Simulation summary

transition-state theory on PBEsol with r²SCAN+rVV10's prefactor run on Co/Au(100) (single adatom) (remark: the same calculation in r2SCAN+rVV10 missed its lab check on barriers; the prefactor is assumed, and may be tenfold off) finished: rate per path of exchange with a surface atom (25 °C) = 7.7e+07 s⁻¹, rate per path of exchange with a surface atom (100 °C) = 7e+08 s⁻¹, rate per path of exchange with a surface atom (250 °C) = 8.8e+09 s⁻¹, rate per path of exchange with a surface atom (400 °C) = 3.6e+10 s⁻¹
transition-state theory on r²SCAN+rVV10 run on single W adatom on the Cu(111) surface alloy with 25 at.% Pb in the outermost layer (remark: not checked against measurements; the adatom is metastable, as it's lower once it enters or rearranges the surface; functionals disagree on its spin; the added element's arrangement is assumed; the prefactor is assumed, and may be tenfold off) finished: rate per path of exchange with a surface atom (25 °C) = 2.3e-06 s⁻¹, rate per path of exchange with a surface atom (100 °C) = 0.0098 s⁻¹, rate per path of exchange with a surface atom (250 °C) = 130 s⁻¹, rate per path of exchange with a surface atom (400 °C) = 26000 s⁻¹
transition-state theory on PBEsol with r²SCAN+rVV10's prefactor run on Ge/Ag(100) (single adatom) (remark: the same calculation in r2SCAN+rVV10 missed its lab check on barriers; the prefactor is assumed, and may be tenfold off) finished: rate per path of exchange with a surface atom (25 °C) = 240 s⁻¹, rate per path of exchange with a surface atom (100 °C) = 26000 s⁻¹, rate per path of exchange with a surface atom (250 °C) = 5.4e+06 s⁻¹, rate per path of exchange with a surface atom (400 °C) = 1.1e+08 s⁻¹
transition-state theory on r²SCAN+rVV10 run on Al/Rh(100) (single adatom) (remark: this method missed its lab check on barriers; the program warned about an electronic state; the prefactor is assumed, and may be tenfold off) finished: rate per path of exchange with a surface atom (25 °C) = 5e-10 s⁻¹, rate per path of exchange with a surface atom (100 °C) = 1.4e-05 s⁻¹, rate per path of exchange with a surface atom (250 °C) = 1.7 s⁻¹, rate per path of exchange with a surface atom (400 °C) = 1100 s⁻¹
transition-state theory on RPBE with r²SCAN+rVV10's prefactor run on single Ta adatom on 1.5% biaxially tensile-strained Al(111) (remark: not checked against measurements; the adatom is metastable, as it's lower once it enters or rearranges the surface; the prefactor is assumed, and may be tenfold off; only a scale, as the barrier is under 3 kT) finished: rate per path of exchange with a surface atom (100 °C) = 1.1e+11 s⁻¹, rate per path of exchange with a surface atom (250 °C) = 2.6e+11 s⁻¹, rate per path of exchange with a surface atom (400 °C) = 4.2e+11 s⁻¹
transition-state theory on r²SCAN+rVV10 run on single Ru adatom on a (1×1) Ru monolayer on Ta(110) (remark: not checked against measurements; the adatom is partly embedded, or the surface buckles under it; the slab's magnetism may be an artefact; the clean slab's structure differs between functionals; the added element's arrangement is assumed; the prefactor is assumed, and may be tenfold off) finished: rate per path of exchange with a surface atom (25 °C) = 20000 s⁻¹, rate per path of exchange with a surface atom (100 °C) = 1.3e+06 s⁻¹, rate per path of exchange with a surface atom (250 °C) = 1.6e+08 s⁻¹, rate per path of exchange with a surface atom (400 °C) = 2.4e+09 s⁻¹
transition-state theory on r²SCAN+rVV10 with RPBE's prefactor run on a single Fe adatom on Ni(100) (remark: this method missed its lab check on barriers; the prefactor is assumed, and may be tenfold off) finished: rate per path of exchange with a surface atom (25 °C) = 1.3e-08 s⁻¹, rate per path of exchange with a surface atom (100 °C) = 0.00016 s⁻¹, rate per path of exchange with a surface atom (250 °C) = 8.0 s⁻¹, rate per path of exchange with a surface atom (400 °C) = 3200 s⁻¹
transition-state theory on PBEsol with r²SCAN+rVV10's prefactor run on Nb/Ir(100) (single adatom) (remark: the same calculation in r2SCAN+rVV10 missed its lab check on barriers; the prefactor is assumed, and may be tenfold off) finished: rate per path of exchange with a surface atom (25 °C) = 2e-12 s⁻¹, rate per path of exchange with a surface atom (100 °C) = 1.4e-07 s⁻¹, rate per path of exchange with a surface atom (250 °C) = 0.047 s⁻¹, rate per path of exchange with a surface atom (400 °C) = 55 s⁻¹
transition-state theory on r²SCAN+rVV10 run on Au/Zn(0001) (single adatom) (remark: this method missed its lab check on barriers; the prefactor is assumed, and may be tenfold off) finished: rate per path of exchange with a surface atom (25 °C) = 2.1 s⁻¹, rate per path of exchange with a surface atom (100 °C) = 480 s⁻¹, rate per path of exchange with a surface atom (250 °C) = 240000 s⁻¹, rate per path of exchange with a surface atom (400 °C) = 7.5e+06 s⁻¹